Calculated properties

Calculations on the (100) surface of NbRhNi2 [Pmmn] (8.5 Å film) with HSE06 hybrid DFT yield a mean density of states in a window of roughly ±0.2 eV centred on EF of 0.502 states/eV per atom.
Calculations on Zr3TiCd2Au2 [P21/m] with GGA-PBEsol yield a mean atomic volume of 19 Å3/atom.